DFT results

HSE06 gives In4AlPSb4 [R3m, no. 160] a N(E) within ~0.4 eV of EF of 0.034 states/eV per atom.
PBEsol predicts that a neutral V_{Cr} center in TiCrC2 [P6_3/mmc, no. 194] (32-atom cell) has a N(E) within ~0.4 eV of EF of 0.415 states/eV per atom.
r2SCAN predicts that a neutral Zn-on-Y antisite in YZnIn6 [P4/mmm] (32-atom cell) has a N(E) within ~0.4 eV of EF of 0.446 states/eV per atom.
HSE06 predicts that a neutral V_{Ge} center in Ba2CuGeSi2 [Fmmm, no. 69] (24-atom cell) has a N(E) within ~0.4 eV of EF of 0.305 states/eV per atom.
r2SCAN gives a neutral V_{Si} center (next to 4 Hf, 1 Nb and 4 Si) in HfTiNbSi6 [Cm, no. 8] (36-atom cell) a N(E) within ~0.4 eV of EF of 0.582 states/eV per atom.
r2SCAN+SOC predicts that an As_{Ge} center in Ta3GeN [Cmcm, no. 63] (1 in 6) has a N(E) within ~0.4 eV of EF of 0.417 states/eV per atom.
PBEsol predicts that Nb substituting for Hf (14-fold site) in Hf6CoP2 [P31m] (1 in 18) has a N(E) within ~0.4 eV of EF of 0.702 states/eV per atom.
PBEsol gives a Ta_{Zr} center in Zr4NiCu [I422, no. 97] (1 in 16) a N(E) within ~0.4 eV of EF of 1.131 states/eV per atom.
mBEEF gives FePd5Sb [P4/mmm, no. 123] a N(E) within ~0.4 eV of EF of 0.391 states/eV per atom and a maximum site-projected spin moment of 3.607 μ_B.
r2SCAN+rVV10 gives an Y_{Sr} center (9-fold site) in Sr2CuFeO3S [P4/nmm, no. 129] (12.5% Y) a N(E) within ~0.4 eV of EF of 0.182 states/eV per atom, a degree of spin polarisation around EF of -74.92 %, a net magnetic moment of the simulation cell (spin only) of 18.51 μ_B and a maximum site-projected spin moment of 3.855 μ_B.
SG4 gives HgMoIr2 [P4/mmm, no. 123] a N(E) within ~0.4 eV of EF of 0.597 states/eV per atom.
optB88-vdW predicts that Sc3C2 [R-3c, no. 167] has a N(E) within ~0.4 eV of EF of 0.675 states/eV per atom.
r2SCAN gives a Sn_{Ga} center in Ta2GaC MAX phase [P6_3/mmc, no. 194] (1 in 8) a N(E) within ~0.4 eV of EF of 0.352 states/eV per atom.
HSE06 gives Sc2Pt4AlSi [Amm2] a N(E) within ~0.4 eV of EF of 0.235 states/eV per atom.
r2SCAN+D3(BJ)-ATM+SOC gives a neutral In_{Zn} center in Zn2In3 [P6_3/mmc, no. 194] (30-atom cell) a N(E) within ~0.4 eV of EF of 0.349 states/eV per atom.
r2SCAN gives RuCo3Si4 [P4/mmm, no. 123] a N(E) within ~0.4 eV of EF of 0.648 states/eV per atom.
HSE06 gives a neutral Te vacancy (5-fold site) in Sc4SbTe4 [C2/m] (27-atom cell) a N(E) within ~0.4 eV of EF of 0.328 states/eV per atom.
PBEsol predicts that a neutral Mn_{Ni} center in MnFe4Co2Ni [I4/mmm, no. 139] (32-atom cell) has a N(E) within ~0.4 eV of EF of 1.118 states/eV per atom, a degree of spin polarisation around EF of -7.42 %, a net magnetic moment of the simulation cell (spin only) of 65.45 μ_B and a maximum site-projected spin moment of 2.571 μ_B.
r2SCAN gives a neutral Pd_{Au} center (site 3 of 7) in PdAu14In [Amm2, no. 38] (32-atom cell) a N(E) within ~0.4 eV of EF of 0.276 states/eV per atom.
HSEsol gives an Ag_{Mo} center (site 1 of 2) in delta3-molybdenum mononitride (1 in 16) a N(E) within ~0.4 eV of EF of 0.257 states/eV per atom.
BEEF-vdW gives a neutral Ni_{Co} center in CoNi2Cu5 [Pm, no. 6] (32-atom cell) a N(E) within ~0.4 eV of EF of 0.815 states/eV per atom, a degree of spin polarisation around EF of -44.11 %, a net magnetic moment of the simulation cell (spin only) of 7.767 μ_B and a maximum site-projected spin moment of 1.685 μ_B.
WC predicts that a neutral Al vacancy in Ni2AlO4 [I41/amd] (28-atom cell) has a N(E) within ~0.4 eV of EF of 0.420 states/eV per atom, a degree of spin polarisation around EF of 86.78 %, a net magnetic moment of the simulation cell (spin only) of 8.986 μ_B and a maximum site-projected spin moment of 0.895 μ_B.
HSE06 gives a neutral V_{Lu} center (next to 2 S and 4 Se) in ordered LuSe0.75S0.25 [Pm-3m, no. 221] (32-atom cell) a N(E) within ~0.4 eV of EF of 0.370 states/eV per atom.
vdW-DF3-opt2 predicts that Y6AsSe5 [C2/m, no. 12] has a N(E) within ~0.4 eV of EF of 0.464 states/eV per atom.
LDA gives Ba2MgCu3Sb4 [C222, no. 21] a N(E) within ~0.4 eV of EF of 0.174 states/eV per atom.
HSE06 gives Mg8Au3Bi2 [Cmmm, no. 65] a N(E) within ~0.4 eV of EF of 0.228 states/eV per atom.
LDA predicts that Nb substituting for Sn (site 2 of 2) in TaSn4Se10 [P-3m1] (1 in 12) has a N(E) within ~0.4 eV of EF of 0.241 states/eV per atom.
LDA predicts that Sc2PAs [R-3m] has a N(E) within ~0.4 eV of EF of 0.162 states/eV per atom.
PBEsol gives Pt substituting for Au (next to 9 Au and 3 Cu) in Au3Cu2 [R-3m] (1 in 21) a N(E) within ~0.4 eV of EF of 0.311 states/eV per atom.
rVV10 predicts that WMo2VS8 [P3m1, no. 156] has a N(E) within ~0.4 eV of EF of 0.148 states/eV per atom, a degree of spin polarisation around EF of -32.66 % and a maximum site-projected spin moment of 0.764 μ_B.
LDA (VWN) predicts that B2 RuAl [Pm-3m] has a N(E) within ~0.4 eV of EF of 0.762 states/eV per atom.
r2SCAN+D4 gives an O_{F} center (site 5 of 6) in AuAs2F12 [P-1, no. 2] (1 in 24) a N(E) within ~0.4 eV of EF of 0.096 states/eV per atom.